Calculated properties

orthorhombic BaFeN<sub>2</sub> in Cmce, temperature: 300 | Boltzmann equation in PET-OMat, on a structure that the potential relaxed and DFT didn't | directionally averaged lattice contribution to the thermal conductivity at room temperature (MLFF + BTE): 3.21 W/(m K) | largest eigenvalue of the κ<sub>l</sub> tensor at room temperature (MLIP + BTE): 3.91 W/(m K) | phonon thermal conductivity κ<sub>ph</sub> in the direction where it is lowest, from the Boltzmann equation with an ML potential at room temperature: 1.97 W/(m K) | ratio of maximum to minimum directional lattice thermal conductivity at room temperature from the Boltzmann transport equation with a machine learning interatomic potential: 1.98 | directionally averaged lattice thermal conductivity κ<sub>L</sub> of the isotopically pure crystal at room temperature from the phonon BTE with an ML potential: 3.22 W/(m K) | mean frequency-normalised phonon linewidth at room temperature from MLIP-based Boltzmann transport: 2.33 %
CuBa2TeO6 in P-1, temperature: 300 | Boltzmann equation in PET-OMat, on a structure that the potential relaxed and DFT didn't | directionally averaged lattice contribution to the thermal conductivity at room temperature (MLFF + BTE): 0.99 W/(m K) | largest eigenvalue of the κ<sub>l</sub> tensor at room temperature (MLIP + BTE): 1.14 W/(m K) | phonon thermal conductivity κ<sub>ph</sub> in the direction where it is lowest, from the Boltzmann equation with an ML potential at room temperature: 0.81 W/(m K) | ratio of maximum to minimum directional lattice thermal conductivity at room temperature from the Boltzmann transport equation with a machine learning interatomic potential: 1.41 | directionally averaged lattice thermal conductivity κ<sub>L</sub> of the isotopically pure crystal at room temperature from the phonon BTE with an ML potential: 0.99 W/(m K) | mean frequency-normalised phonon linewidth at room temperature from MLIP-based Boltzmann transport: 5.76 %